Simulation summary

Crystal; Symmetry; Theory; Result
Ba2Pd3AgGe4; P-4m2; DFT (r2SCAN); "absorption cross section per unit volume of a small sphere in water from 400 to 700 nm 35 μm²/μm³; absorption cross section per unit volume of a small sphere in water from 700 to 1350 nm 5.2 μm²/μm³"
Mn3Ni2Pt3; Immm; DFT (r2SCAN); volume 13.6 A^3/atom
alpha-AgF2; Pbca; DFT (r2SCAN); splitting between the top valence band and the next same-spin band 0.00 eV
ZrSbS4; C2/m; r2SCAN+rVV10; "real part of the dielectric function at 633 nm 11; imaginary permittivity ε″ at 633 nm 5.7"